DFT results

crystal	symmetry	system	functional	remark	result
spinel ZnFe2O4 (310)	Fd-3m	-	r2SCAN meta-GGA	-	ionization potential 5.60 eV
ZrNb3C4	R-3m	-	time-dependent LDA	-	main peak of electron energy loss by TDDFT 23.6 eV
BaLaAlO4	P212121	-	r2SCAN+rVV10	-	shear modulus 58 GPa; Young's modulus 149 GPa
CaCd2As2	P-3m1	-	r2SCAN meta-GGA	-	shear modulus 33 GPa; Young's modulus 82 GPa
NaGdCu6O8	Pm-3	-	Boltzmann equation in r2SCAN+U	without scattering by spins	ratio of the best direction's lattice thermal conductivity to the worst's at 300 K by the Boltzmann equation in r2SCAN+U 1.00; lattice thermal conductivity in its worst direction at 300 K by the Boltzmann equation in r2SCAN+U 12.44 W/(m K); mean lattice thermal conductivity in r2SCAN+U at 300 K 12.44 W/(m K)
MgO	Fm-3m	-	HSE06 hybrid DFT	-	lattice thermal conductivity in its best direction at 300 K by the Boltzmann equation in HSE06 54.27 W/(m K)
Nb5GaB2 (102)	I4/mcm	-	r2SCAN meta-GGA	-	surface energy 2.60 J/m²
Ru3Ge7	Im-3m	-	r2SCAN meta-GGA	-	formation energy -0.16 eV per atom
LaAu2Al3	C2/m	(010) surface	r2SCAN meta-GGA	-	work function 4.00 eV
CaY3Se4	I4/mmm	-	r2SCAN+rVV10	-	density 5.40 g/cm³; energy above competing phases 14 meV/atom; cohesive energy 5.36 eV/atom; states at Fermi level 0.37 per eV per atom
La11V4O26	P-1	-	HSE06 hybrid DFT	-	theoretical band gap 0.11 eV
ScAlB3	R-3m	-	r2SCAN meta-GGA	-	net magnetic moment 0.00 μB per atom